First-principles data

compound; symmetry; functional; remark; highest Γ-point phonon frequency [cm-1]
rhombohedral NaNCO; R3m; r2SCAN; without LO-TO splitting; 2274
orthorhombic Pb3SnS2Se2; Pmmm; revPBE; without LO-TO splitting; 185